First-principles data

r²SCAN gives orthorhombic Ag<sub>2</sub>GeTe<sub>2</sub>S (space group Cmc2<sub>1</sub>) (remark: doubtful: the gap is so narrow that the bands may be inverted) an average electron effective mass of 0.09 m₀.

PET-OMat-S (machine-learned potential) gives tetragonal ordered AlAs<sub>0.8</sub>Sb<sub>0.2</sub> (space group I-4) a lowest zone-center optical phonon frequency (negative if imaginary) of 97.55 cm^-1, an average lattice thermal conductivity at room temperature of 36.68 W/m·K, a lattice thermal conductivity κ<sub>⊥</sub> (normal to c) at room temperature of 36.97 W/m·K, a κ<sub>L</sub>,c(300 K) of 36.10 W/m·K and an average lattice thermal conductivity of the isotopically pure crystal at room temperature of 37.02 W/m·K.

r²SCAN predicts that rhombohedral Hg<sub>3</sub>Sn<sub>2</sub>Se<sub>4</sub>Te (space group R3m) has an atomic volume of 25.9 Å^3/atom.

r²SCAN+SOC predicts that rhombohedral In<sub>5</sub>Ga<sub>2</sub>P<sub>5</sub>As<sub>2</sub> (space group R3m) (at 3 GPa) has a calculated minimum vertical band gap of 0.580 eV.

HSE06 predicts that orthorhombic Mg<sub>6</sub>La<sub>4</sub>LiAg (space group Fmm2) has a DOS within ~0.4 eV of E<sub>F</sub> of 0.638 states/eV per atom.

HSE06 gives rhombohedral CaAl<sub>4</sub>As<sub>4</sub>Se (space group R3m) an atomic volume of 24.8 Å^3/atom.

PBEsol predicts that orthorhombic MgTaPt<sub>2</sub> (space group Pmm2) has a B<sub>0</sub> of 199 GPa.

MACE-MPA-0 (machine-learned potential) gives tetragonal ScZrRuRh (space group P4mm) a Hill shear modulus of 65.57 GPa, a Young's modulus E in the Hill approximation of 172.2 GPa, a single-crystal elastic constant C11 of 268.8 GPa, a single-crystal elastic constant C12 of 96.06 GPa, a single-crystal elastic constant C13 of 95.43 GPa and a single-crystal elastic constant C33 of 268.0 GPa.

TASK gives rhombohedral PbZn<sub>4</sub>Se<sub>2</sub>Te<sub>3</sub> (space group R3m) (same cell size and shape as CdZn<sub>4</sub>Se<sub>2</sub>Te<sub>3</sub>) a calculated minimum vertical band gap of 1.948 eV.

HSE06 predicts that VMoNbC3 (space group Imm2) (remark: doubtful: it includes the strain energy of another functional's geometry) has a formation energy of -0.32 eV per atom.

LDA predicts that orthorhombic Nb<sub>3</sub>Cu (space group Cmmm) has an atomic volume of 15.6 Å^3/atom.

HSE06 predicts that tetragonal AgCuIn<sub>2</sub>Te<sub>4</sub> (space group I-42m) has an average electron effective mass of 0.07 m₀.

MACE-MPA-0 (machine-learned potential) gives rhombohedral ordered Si<sub>0.5</sub>Ge<sub>0.5</sub> (space group R-3m) (under biaxial strain of +1.5% in the (0001) plane) a strain energy per atom of 5.310 meV per atom and an avg. in-plane stress (+ = tension) of 2.544 GPa.

r²SCAN predicts that hexagonal SrHgSn (space group P6<sub>3</sub>mc) (+2% uniaxial deformation along [0001]) has a lattice parameter along the a axis of 4.908 Å, a c-axis lattice parameter of 8.524 Å, a mass per unit volume of 7.600 g/cm3, a mean nearest-neighbor separation of 3.047 Å, a minimum distance from Sr to its nearest neighbors of 3.347 Å and a longest Sr bond length in the first coordination shell of 4.262 Å.

r²SCAN predicts that chalcopyrite-type CuPN<sub>2</sub> has a static ε<sub>r</sub> of 10.3.

r²SCAN gives rhombohedral ordered Cd<sub>0.25</sub>Zn<sub>0.75</sub>Te (space group R3m) (+4.5% uniaxial deformation along [11-20]) (remark: without LO-TO splitting) a top zone-centre optical mode of 191 cm^-1.

r²SCAN predicts that orthorhombic germanium disulphide (space group Pnnm) has a calculated minimum vertical band gap of 0.795 eV.

vdW-DF-C09 predicts that tetragonal Zr<sub>3</sub>TaSi<sub>4</sub>Te<sub>4</sub> (space group I4mm) (remark: doubtful: it includes the strain energy of another functional's geometry) has a formation energy of -0.75 eV per atom.

r²SCAN+rVV10 predicts that monoclinic Pb<sub>2</sub>Ti<sub>3</sub>O<sub>8</sub> (space group C2/m) (under biaxial strain of +1.5% in the (010) plane) has a calculated minimum vertical band gap of 2.234 eV.

PBEsol predicts that tetragonal Ta<sub>2</sub>NbW<sub>5</sub> (space group P-4m2) has a calculated E<sub>g</sub> of 0.00 eV.

BEEF-vdW gives Sb2CrO2Te3 (space group I4/mmm) a DOS within ~0.2 eV of E<sub>F</sub> of 0.564 states/eV per atom, a spin polarization P close to the Fermi level of 13.63 % and a highest spin magnetic moment among all atomic sites of 3.266 μB.

r²SCAN+rVV10 predicts that monoclinic scandium sesquioxide (+1.5% [001] uniaxial strain, lateral dimensions fixed) has a strain energy per atom of 2.880 meV per atom and a stress along the uniaxial loading direction (positive for tension) of 5.503 GPa.

TM gives NaScRuH6 (space group F-43m) a directionally averaged hole effective mass (harmonic mean) of 5.572 m₀.

HSE06 predicts that tetragonal Ca<sub>2</sub>La<sub>4</sub>Sn<sub>2</sub>PN (space group I4/mmm) has a formation energy of -1.00 eV per atom.

PBEsol gives CsRb2At3 (space group P-3m1) a single-crystal elastic constant C13 of 8.32 GPa, a single-crystal elastic constant C33 of 12.52 GPa, a single-crystal elastic constant C44 of 8.04 GPa, a Poisson's ratio (Hill) of 0.304, a polycrystalline longitudinal sound velocity of 1.808 km/s and a transverse wave speed c<sub>T</sub> in a polycrystalline solid of 0.958 km/s.

DD-r²SCANH predicts that RbK2P (space group Fm-3m) has a calculated minimum vertical band gap of 2.104 eV.

PET-MAD-S 1.6 (machine-learned potential) predicts that rhombohedral Hf<sub>2</sub>ZnN (space group R-3m) has an atomic volume of 15.4 Å^3/atom.

r²SCAN gives trigonal Cd<sub>2</sub>HgZn<sub>3</sub>S<sub>6</sub> (space group P3m1) a directionally averaged hole effective mass (harmonic mean) of 0.485 m₀.

TASK gives rhombohedral Zr<sub>3</sub>Si<sub>3</sub>N<sub>8</sub> (space group R-3m) a directionally averaged hole effective mass (harmonic mean) of 0.572 m₀.

SevenNet-0 (machine-learned potential) gives Cs2NaAlH6 (space group Fm-3m) an atomic volume of 16.4 Å^3/atom.

HISS gives tetragonal MnGaSn (space group I4mm) a calculated E<sub>g</sub> of 0.00 eV.

PBEsol gives HfZrMoIr (space group P4mm) a formation energy of -0.50 eV per atom.